First-principles data

## K3Cr11S18 (C2/m), at 600 K
DFT-r2SCAN results
phonon thermal conductivity: 2.2 W m-1 K-1
κ$_{lat}$ without phonon-isotope scattering: 2.2 W m-1 K-1
κ$_{ph}$ with boundary scattering for 100 nm grains: 1.9 W m-1 K-1
lattice thermal diffusivity (D$_{lat}$): 1.0 mm²/s
constant-volume heat capacity: 2.13 MJ/(m³ K)
heat-capacity-weighted anharmonic phonon linewidth as a percentage of frequency: 2.4